First-principles data

r2SCAN predicts that Fe7Rh4Ga (space group P-3m1) has a mass density of 9.40 g/cm3, a decomposition energy ΔEd (compound minus competing phases) of 0 meV atom⁻¹, a cohesive energy of 5.06 eV/atom and a DOS at the Fermi level of 0.32 per eV per atom.

r2SCAN predicts that Ba3WAs4 (space group P-421c) has a mass density of 5.72 g/cm3 and a cohesive energy of 4.13 eV/atom.